DFT results

compound  space group  system  theory  remark  E_vac − EF [eV]  observed
delta′-niobium nitride(101̄0) surface  P6₃/mmc  12.9 Å film  GGA-PBE  -  3.61  NbN (phase not stated): work function = 3.92 eV
tetragonal Cs₅Sr₂BiSb₂(100) surface  I4mm  9.0 Å film  GGA-PBE  doubtful: the cell's symmetry or starting geometry may have kept it from a lower structure  2.07  -